DFT results

r2SCAN run on MgV2O6 (magnesium metavanadate) (C2/m), (110) surface plane, 6.4 Å slab finished: IP = 7.90 eV
PBE run on γ-TeO2 (P212121), (010) surface, 5.1 Å film finished: IP = 5.91 eV
PBE run on SiC (silicon carbide) (P-6m2), (11-20) surface plane, 10.8 Å slab finished: IP = 5.06 eV [expt.: SiC (cubic, F-43m): ionisation energy = 7 eV (photoemission threshold)]
PBEsol run on BaCaBi2S4F2, 2D sheet finished: IP = 5.22 eV
PBEsol run on cadmoselite (cadmium selenide), (10-10) surface plane, 11.2 Å slab finished: IP = 5.67 eV [expt.: CdSe (P63mc): ionisation energy = 6.65 eV]
WC run on ordered SnS0.5Se0.5, 2D sheet finished: IP = 4.29 eV
HSE06@PBE run on (11-20) HfSiC2 surface (P3m1), 5.0 Å slab finished: IP = 3.99 eV
RPBE run on wurtzite InN (P63mc), (11-20) surface, 3.5 Å film finished: IP = 5.26 eV
PBE run on (001) orthorhombic calcium titanate surface, 8.0 Å slab finished: IP = 6.13 eV
r2SCAN+D3(BJ) run on ordered InSe0.5S0.5 (P-3m1), 2D sheet, 2-layer-thick film finished: IP = 6.21 eV
PBEsol run on (11-20) ordered GaAs0.5Sb0.5 surface (R3m), 8.3 Å slab finished: IP = 4.74 eV
PBE run on LiCuHBr (R3m), (11-20) surface, 7.5 Å film finished: IP = 5.13 eV
PBE+D3(BJ) run on (110) ordered Mg0.75Zn0.25O surface (P4/mmm), 6.4 Å slab finished: IP = 4.81 eV
HSE06@PBE run on 4H-tin disulfide, 2D sheet, 3-layer-thick film finished: IP = 7.21 eV [expt.: SnS2 (P-3m1): ionisation energy = 6.44 eV (single crystal, 300 K, slight surface contamination, possible band bending, XPS)]
PBEsol run on (11-20) ordered Sn0.25Si0.75 surface (P3m1), film thickness: 6.0 Å, termination: H finished: IP = 5.10 eV
LDA run on (100) ScIn2N3 surface (Cmc2_1), 5.3 Å slab finished: IP = 5.45 eV
r2SCAN run on Mo2S3Se (C2/m), sheet, 2 layers finished: IP = 5.84 eV
HSEsol run on Pb2STe (R-3m), (11-20) surface, 4.4 Å film finished: IP = 5.26 eV
WC run on (010) β-TaNO surface, 10.1 Å slab finished: IP = 3.26 eV
PBEsol run on NaLaO2 (I41/amd), (001) surface, 5.7 Å film finished: IP = 3.31 eV
PBEsol run on Cd2PbBr6, 2D sheet finished: IP = 6.85 eV
PBE run on MgHgZnS3 (P3m1), (11-20) surface, 4.0 Å film finished: IP = 6.02 eV
HSE06@PBE run on (010) PbCl2-type barium fluoride surface, 8.2 Å slab finished: IP = 8.62 eV
HSE06@PBE run on (11-20) MgSnSTe surface (R3m), 18.3 Å slab finished: IP = 4.26 eV